Simulation summary

amorphous InGaZnO4 of low density (5.53 g/cm³), Ga atom (bonded to 4 O; 3.67 Å from the defect) at an O vacancy (charge 0; the missing O was bonded to 1 In, 2 Ga and 1 Zn; nearest metals Zn at 1.5 Å, Ga at 1.7 Å, Ga at 2.3 Å, In at 2.4 Å and Ga at 3.7 Å)
functional: LAK on r2SCAN geometries
remark: such values missed their lab check; a learned potential made the glass
⁷¹Ga quadrupole coupling constant (C_Q): -19.1 MHz

amorphous phase of In-Ga-Zn-O with 2:1:1 cation stoichiometry, Ga atom (bonded to 5 O; to 4 O without the defect; 2.39 Å from the defect) at interstitial H (charge -1; as a hydroxyl; nearest metals Ga at 2.4 Å, Zn at 2.6 Å, Ga at 2.6 Å, Ga at 2.6 Å and In at 2.9 Å)
functional: HSE06 on r2SCAN geometries
remark: such values missed their lab check; a learned potential made the glass; the structure isn't a minimum in HSE06; metals trap two of the electrons, and in HSE06 such forms are almost never as stable as charge +1; includes a lasting rearrangement of the glass
⁷¹Ga quadrupole coupling constant (C_Q): 23.1 MHz

amorphous In-Ga-Zn oxide (In:Ga:Zn = 1:1:2), Ga atom (bonded to 4 O; 3.85 Å from the defect) at an O vacancy (charge 0; the missing O was bonded to 1 In, 1 Ga and 2 Zn; nearest metals Zn at 1.6 Å, In at 1.9 Å, Zn at 2.3 Å, Ga at 2.5 Å and Zn at 3.2 Å)
functional: r²SCAN
remark: such values missed their lab check; a learned potential made the glass; it may ionize in a larger cell; includes a lasting rearrangement of the glass
⁷¹Ga quadrupole coupling constant (C_Q): 12.1 MHz
asymmetry parameter of the nuclear quadrupole interaction: 0.18

am-Ga₂O₃, Ga atom (bonded to 4 O at 1.83 to 1.89 Å) (the lower in coupling of 2 such), sample 2, generated by quenching, no defect introduced
functional: HSE06 on r2SCAN geometries
remark: such values missed their lab check; a learned potential made the glass
⁷¹Ga quadrupole coupling constant (C_Q): 12.2 MHz

amorphous InGaO_x (In/Ga = 1/5), Ga atom (bonded to 4 O; to 5 O without the defect; 3.46 Å from the defect) at an O vacancy holding two H (charge 0; as two H on metals; the missing O was bonded to 1 In and 3 Ga; nearest metals Ga at 2.1 Å, Ga at 2.1 Å, In at 2.3 Å, Ga at 2.8 Å and In at 3.5 Å)
functional: LAK on r2SCAN geometries
remark: such values missed their lab check; a learned potential made the glass
⁷¹Ga quadrupole coupling constant (C_Q): -26.4 MHz

amorphous In-Ga-Zn oxide (In:Ga:Zn = 3:1:1), Ga atom (bonded to 4 O; 3.93 Å from the defect) at an O vacancy holding one H (charge +1; as H on metal; the missing O was bonded to 2 In and 1 Ga; nearest metals Ga at 1.6 Å, In at 2.2 Å, In at 2.6 Å, In at 3.2 Å and In at 3.6 Å)
functional: LAK on r2SCAN geometries
remark: such values missed their lab check; a learned potential made the glass
⁷¹Ga quadrupole coupling constant (C_Q): -18.2 MHz

amorphous GaZnO_x (Ga/Zn = 5/1), Ga atom (bonded to 4 O; 3.94 Å from the defect) at interstitial H (charge -1; as a hydroxyl; nearest metals Zn at 2.4 Å, Ga at 2.4 Å, Ga at 2.9 Å, Ga at 3.1 Å and Ga at 3.6 Å)
functional: HSE06 on r2SCAN geometries
remark: such values missed their lab check; a learned potential made the glass; metals trap two of the electrons, and in HSE06 such forms are almost never as stable as charge +1; includes a lasting rearrangement of the glass
⁷¹Ga quadrupole coupling constant (C_Q): -17.3 MHz

amorphous phase of In-Ga-Zn-O with 4:1:1 cation stoichiometry, Ga atom (bonded to 5 O; 3.56 Å from the defect) at interstitial H (charge -1; as H on metal; nearest metals In at 1.8 Å, In at 2.5 Å, In at 2.9 Å, Zn at 3.3 Å and Zn at 3.5 Å)
functional: LAK on r2SCAN geometries
remark: such values missed their lab check; a learned potential made the glass; usually not the lowest form at this charge; includes a lasting rearrangement of the glass
⁷¹Ga quadrupole coupling constant (C_Q): 14.7 MHz

amorphous In-Ga-Zn oxide (In:Ga:Zn = 1:3:2), Ga atom (bonded to 5 O; to 4 O without the defect; 3.90 Å from the defect) at an O vacancy holding one H (charge +1; as H on metal; the missing O was bonded to 3 Ga; nearest metals Ga at 1.7 Å, Ga at 2.0 Å, Ga at 2.2 Å, Ga at 3.5 Å and Ga at 3.5 Å)
functional: LAK on r2SCAN geometries
remark: such values missed their lab check; a learned potential made the glass; the sign means little, as η is near 1
⁷¹Ga quadrupole coupling constant (C_Q): 25.0 MHz